First-principles data

1. Ba2RhVO6 (Fm-3m): DFT (PBEsol) GH 92.63 GPa, modulus of elasticity (Hill average) 238.1 GPa, elastic stiffness constant C11 295.9 GPa, elastic stiffness constant C12 128.8 GPa, elastic stiffness constant C44 99.27 GPa
2. TiWCN (Pmn21): PET-OMAD-S (machine-learned potential) GH 205.0 GPa, modulus of elasticity (Hill average) 498.6 GPa, Poisson's ratio (Hill) 0.216, speed of sound (longitudinal, polycrystalline) 7.251 km/s, S-wave velocity of the polycrystalline material 4.364 km/s, Debye temperature from elastic constants 668.3 K
3. MgZn3SeTe3 (R3m): PET-MAD-S 1.6+D3(BJ) (machine-learned potential) GH 21.55 GPa, modulus of elasticity (Hill average) 56.46 GPa, elastic stiffness constant C11 85.16 GPa, elastic stiffness constant C12 34.71 GPa, elastic stiffness constant C13 29.09 GPa, elastic stiffness constant C33 88.94 GPa
4. Ta4Ni7Ir (C2/m): MACE-MPA-0 (machine-learned potential) GH 85.17 GPa, modulus of elasticity (Hill average) 226.5 GPa, highest Gamma-point phonon wavenumber of the calculated cell 224.6 cm^-1, mixing enthalpy with respect to Cmmm TaIr2 and Cmmm TaNi2 -16.01 meV/atom, Poisson's ratio (Hill) 0.330, speed of sound (longitudinal, polycrystalline) 4.951 km/s
5. RbAsCl3F (P1): SevenNet-l3i5 (machine-learned potential) (remark: doubtful: it relaxed to a cell whose proportions differ from the given one's by over 8%) GH 3.05 GPa, modulus of elasticity (Hill average) 8.18 GPa, Poisson's ratio (Hill) 0.340, speed of sound (longitudinal, polycrystalline) 2.240 km/s, S-wave velocity of the polycrystalline material 1.102 km/s, Debye temperature from elastic constants 116.7 K
6. antifluorite Na2Se (Fm-3m): DFT (PBEsol) GH 15.04 GPa, modulus of elasticity (Hill average) 37.66 GPa, elastic stiffness constant C11 45.51 GPa, elastic stiffness constant C12 15.23 GPa, elastic stiffness constant C44 14.97 GPa, Poisson's ratio (Hill) 0.252
7. CdMg3SeTe3 (Amm2): PET-OMat-S+D3(BJ) (machine-learned potential) GH 11.00 GPa, modulus of elasticity (Hill average) 30.18 GPa, Poisson's ratio (Hill) 0.372, speed of sound (longitudinal, polycrystalline) 3.566 km/s, S-wave velocity of the polycrystalline material 1.610 km/s, Debye temperature from elastic constants 170.9 K
8. NbAuAl (P63/mmc): MACE-MPA-0 (machine-learned potential) GH 53.58 GPa, modulus of elasticity (Hill average) 143.5 GPa, elastic stiffness constant C11 214.4 GPa, elastic stiffness constant C12 121.7 GPa, elastic stiffness constant C13 114.2 GPa, elastic stiffness constant C33 210.6 GPa
9. AuAt (F-43m): HSE06 hybrid DFT GH 7.33 GPa, modulus of elasticity (Hill average) 20.57 GPa, elastic stiffness constant C11 40.56 GPa, elastic stiffness constant C12 32.93 GPa, elastic stiffness constant C44 11.33 GPa, Poisson's ratio (Hill) 0.403
10. La4SiSeS2 (P2/m): PET-OMat-S (machine-learned potential) GH 36.09 GPa, modulus of elasticity (Hill average) 91.79 GPa, Poisson's ratio (Hill) 0.272, speed of sound (longitudinal, polycrystalline) 4.580 km/s, S-wave velocity of the polycrystalline material 2.564 km/s, Debye temperature from elastic constants 281.6 K
11. Sn2Ge5C (Cmm2): PET-MAD-S 1.6 (machine-learned potential) GH 39.30 GPa, modulus of elasticity (Hill average) 99.66 GPa, highest Gamma-point phonon wavenumber of the calculated cell 515.3 cm^-1, Poisson's ratio (Hill) 0.268, Vickers hardness predicted by an empirical model 5.934 GPa, speed of sound (longitudinal, polycrystalline) 4.664 km/s
12. Pd5Ga (P-62m): DFT (PBEsol) GH 44.61 GPa, modulus of elasticity (Hill average) 124.3 GPa, elastic stiffness constant C11 264.4 GPa, elastic stiffness constant C12 176.8 GPa, elastic stiffness constant C13 144.5 GPa, elastic stiffness constant C33 289.5 GPa
13. LuTaO4 (Cmc21): MACE-MPA-0+D3(BJ) (machine-learned potential) GH 68.62 GPa, modulus of elasticity (Hill average) 175.6 GPa, Poisson's ratio (Hill) 0.280, speed of sound (longitudinal, polycrystalline) 5.031 km/s, S-wave velocity of the polycrystalline material 2.782 km/s, Debye temperature from elastic constants 391.4 K
14. SrMg2F6 (P-31m): vdW-DF-cx GH 31.27 GPa, modulus of elasticity (Hill average) 81.64 GPa, elastic stiffness constant C11 115.4 GPa, elastic stiffness constant C12 53.90 GPa, elastic stiffness constant C13 52.17 GPa
15. Sr2AuAs (R3m): DFT (PBEsol) GH 15.16 GPa, modulus of elasticity (Hill average) 39.36 GPa, elastic stiffness constant C11 54.81 GPa, elastic stiffness constant C12 24.92 GPa, elastic stiffness constant C13 21.02 GPa
16. MgCd2Zn2O5 (R3m): SevenNet-0+D3(BJ) (machine-learned potential) GH 26.55 GPa, modulus of elasticity (Hill average) 73.86 GPa, elastic stiffness constant C11 154.1 GPa, elastic stiffness constant C12 85.79 GPa, elastic stiffness constant C13 85.39 GPa, elastic stiffness constant C33 202.8 GPa
17. TaV5 (P-3m1): PET-MAD-S 1.6 (machine-learned potential) GH 34.38 GPa, modulus of elasticity (Hill average) 95.64 GPa, elastic stiffness constant C11 190.1 GPa, elastic stiffness constant C12 124.3 GPa, elastic stiffness constant C13 125.6 GPa, elastic stiffness constant C33 185.1 GPa
18. InAl7N5As2P (Pm): DFT (PBEsol) GH 53.13 GPa, modulus of elasticity (Hill average) 138.3 GPa, highest Gamma-point phonon wavenumber of the calculated cell 706.4 cm^-1, mixing enthalpy with respect to Pm InAl7N5P3 and Pm InAl7N5As3 8.289 meV/atom, Poisson's ratio (Hill) 0.301, Vickers hardness predicted by an empirical model 8.023 GPa
19. MgCd2Hg2S5 (R3m): PET-OMat-S (machine-learned potential) GH 17.14 GPa, modulus of elasticity (Hill average) 46.32 GPa, elastic stiffness constant C11 81.20 GPa, elastic stiffness constant C12 40.53 GPa, elastic stiffness constant C13 35.22 GPa, elastic stiffness constant C33 84.19 GPa
20. Ca6Mg2CuAg3 (I4mm): PET-OMat-S (machine-learned potential) GH 13.53 GPa, modulus of elasticity (Hill average) 35.18 GPa, highest Gamma-point phonon wavenumber of the calculated cell 190.8 cm^-1, mixing enthalpy with respect to P4/mmm Ca3MgAg2 and P4/mmm Ca3MgCu2 3.789 meV/atom, Poisson's ratio (Hill) 0.300, speed of sound (longitudinal, polycrystalline) 3.699 km/s
21. C2SbO3 (C2/m): MACE-MPA-0+D3(BJ) (machine-learned potential) (remark: doubtful: it relaxed to a cell whose proportions differ from the given one's by over 8%) GH 11.80 GPa, modulus of elasticity (Hill average) 30.12 GPa, highest Gamma-point phonon wavenumber of the calculated cell 1688 cm^-1, Poisson's ratio (Hill) 0.277
22. BeMg3Se2Te2 (Pmm2): PET-OMat-S+D3(BJ) (machine-learned potential) GH 15.31 GPa, modulus of elasticity (Hill average) 41.47 GPa, Poisson's ratio (Hill) 0.355, speed of sound (longitudinal, polycrystalline) 4.186 km/s, S-wave velocity of the polycrystalline material 1.987 km/s, Debye temperature from elastic constants 223.2 K
23. SnGePb4 (P3m1): PET-OMAD-S (machine-learned potential) GH 10.83 GPa, modulus of elasticity (Hill average) 29.34 GPa, elastic stiffness constant C11 48.21 GPa, elastic stiffness constant C12 26.36 GPa, elastic stiffness constant C13 24.71 GPa, elastic stiffness constant C33 56.67 GPa
24. Cd4Sb3AsBr4 (Cm): rVV10 GH 12.23 GPa, modulus of elasticity (Hill average) 30.24 GPa, highest Gamma-point phonon wavenumber of the calculated cell 201.6 cm^-1, Poisson's ratio (Hill) 0.236
25. KSbTe2 (R-3m): PET-OMAD-S+D3(BJ) (machine-learned potential) GH 18.44 GPa, modulus of elasticity (Hill average) 46.88 GPa, elastic stiffness constant C11 60.62 GPa, elastic stiffness constant C12 17.58 GPa, elastic stiffness constant C13 24.31 GPa, elastic stiffness constant C33 54.00 GPa
26. K2MgGeSe2S2 (C2): DFT (PBEsol) GH 14.25 GPa, modulus of elasticity (Hill average) 36.03 GPa, highest Gamma-point phonon wavenumber of the calculated cell 371.6 cm^-1, mixing enthalpy with respect to I-42m K2MgGeSe4 and I-42m K2MgGeS4 4.958 meV/atom, Poisson's ratio (Hill) 0.264, speed of sound (longitudinal, polycrystalline) 3.654 km/s
27. Li2RaPbSe4 (I-42m): PET-MAD-S 1.6 (machine-learned potential) GH 13.71 GPa, modulus of elasticity (Hill average) 35.42 GPa, elastic stiffness constant C11 50.68 GPa, elastic stiffness constant C12 22.05 GPa, elastic stiffness constant C13 19.25 GPa, elastic stiffness constant C33 36.52 GPa
28. Ti5Ga (Cmmm): MACE-MPA-0 (machine-learned potential) GH 31.56 GPa, modulus of elasticity (Hill average) 86.64 GPa, Poisson's ratio (Hill) 0.372, speed of sound (longitudinal, polycrystalline) 5.504 km/s, S-wave velocity of the polycrystalline material 2.482 km/s, Debye temperature from elastic constants 326.1 K
29. CuAl5 (C2/m): PET-OMAD-S (machine-learned potential) GH 33.05 GPa, modulus of elasticity (Hill average) 88.68 GPa, Poisson's ratio (Hill) 0.342, speed of sound (longitudinal, polycrystalline) 6.169 km/s, S-wave velocity of the polycrystalline material 3.024 km/s, Debye temperature from elastic constants 408.2 K
30. Zn2Hg2SeTe3 (Pmm2): N12 GH 18.46 GPa, modulus of elasticity (Hill average) 48.56 GPa, highest Gamma-point phonon wavenumber of the calculated cell 175.2 cm^-1, Poisson's ratio (Hill) 0.315, speed of sound (longitudinal, polycrystalline) 3.162 km/s, S-wave velocity of the polycrystalline material 1.642 km/s
31. BaIn2O4 (Fd-3m): MACE-MPA-0 (machine-learned potential) GH 26.46 GPa, modulus of elasticity (Hill average) 72.92 GPa, elastic stiffness constant C11 117.0 GPa, elastic stiffness constant C12 91.00 GPa, elastic stiffness constant C44 42.38 GPa, Poisson's ratio (Hill) 0.378
32. Ga6AlAsSb6 (Imm2): PET-OMAD-S (machine-learned potential) GH 27.90 GPa, modulus of elasticity (Hill average) 70.60 GPa, Poisson's ratio (Hill) 0.265, Vickers hardness predicted by an empirical model 4.212 GPa, speed of sound (longitudinal, polycrystalline) 4.035 km/s, S-wave velocity of the polycrystalline material 2.281 km/s